Calculated properties

## xenon (space group #229), P = 4 GPa
HISS results
remark: doubtful: it includes the strain energy of another functional's geometry
enthalpy relative to the fcc structure: 24.46 meV/atom

## Kr (space group R-3m), at 8 GPa
rev-vdW-DF2 results
enthalpy relative to the fcc structure: -0.15 meV/atom